Within r2SCAN, a (111) slab of monoclinic Ag2GaInO4 in #12 is found to have an E_surf of 0.72 J m-2.